First-principles data

yttrium scandium selenide (YScSe₃) (space group Pnma), temperature: 600, bands: hse06, carriers: electrons, doping: 19 / r²SCAN's bands fitted to HSE06's (with spin-orbit coupling) / E_CBM − E_VBM of the bands used (HSE06+SOC) 2.02 eV
PbBi2S4 (space group Pnma) / r²SCAN's bands fitted to HSE06's (with spin-orbit coupling) / E_CBM − E_VBM of the bands used (HSE06+SOC) 1.06 eV
CsAg(SeO₄)₂ (space group C2/m) / r²SCAN's bands fitted to HSE06's (with spin-orbit coupling) / E_CBM − E_VBM of the bands used (HSE06+SOC) 2.06 eV
chalcopyrite MgSnP₂ / r²SCAN's bands fitted to HSE06's (with spin-orbit coupling) / E_CBM − E_VBM of the bands used (HSE06+SOC) 2.10 eV
CuPt-ordered GaAs₀.₅P₀.₅ / r²SCAN's bands fitted to HSE06's (with spin-orbit coupling) / E_CBM − E_VBM of the bands used (HSE06+SOC) 1.86 eV
magnesium indium selenide (Mg₃In₂Se₆) (space group R3) / r²SCAN's bands fitted to HSE06's (with spin-orbit coupling) / E_CBM − E_VBM of the bands used (HSE06+SOC) 1.96 eV
ordered Cd₀.₂Zn₀.₈Se₀.₈S₀.₂ (space group Imm2) / r²SCAN's bands fitted to HSE06's (with spin-orbit coupling) / E_CBM − E_VBM of the bands used (HSE06+SOC) 2.20 eV
mercury beryllium sulfide (HgBeS₂) (space group I4̄2d) / r²SCAN's bands fitted to HSE06's (with spin-orbit coupling) / E_CBM − E_VBM of the bands used (HSE06+SOC) 2.52 eV
ZnGaON (space group Pmc2₁) / r²SCAN's bands fitted to HSE06's (with spin-orbit coupling) / E_CBM − E_VBM of the bands used (HSE06+SOC) 1.79 eV
cadmium beryllium sulfide (CdBeS₂) (space group I4̄2d) / r²SCAN's bands fitted to HSE06's (with spin-orbit coupling) / E_CBM − E_VBM of the bands used (HSE06+SOC) 3.52 eV
TiGe₂O₆ (space group C2/c) / r²SCAN's bands fitted to HSE06's (with spin-orbit coupling) / E_CBM − E_VBM of the bands used (HSE06+SOC) 5.13 eV
ordered CdTe₀.₅S₀.₅ (space group P3m1) / r²SCAN's bands fitted to HSE06's (with spin-orbit coupling) / E_CBM − E_VBM of the bands used (HSE06+SOC) 0.60 eV
barium gold phosphide (BaAu₂P₄) (space group Fddd) / r²SCAN's bands fitted to HSE06's (with spin-orbit coupling) / E_CBM − E_VBM of the bands used (HSE06+SOC) 0.75 eV
ordered Ga₀.₂Al₀.₈Sb (space group I4̄), temperature: 900, bands: hse06, carriers: holes, doping: 19 / r²SCAN's bands fitted to HSE06's (with spin-orbit coupling) / E_CBM − E_VBM of the bands used (HSE06+SOC) 1.44 eV
calcium tin chloride (CaSnCl₄) (space group C2/m) / r²SCAN's bands fitted to HSE06's (with spin-orbit coupling) / E_CBM − E_VBM of the bands used (HSE06+SOC) 3.84 eV
ordered ZnTe₀.₅S₀.₅ (space group I4̄2d), temperature: 600, bands: hse06, carriers: electrons, doping: 19 / r²SCAN's bands fitted to HSE06's (with spin-orbit coupling) / E_CBM − E_VBM of the bands used (HSE06+SOC) 2.46 eV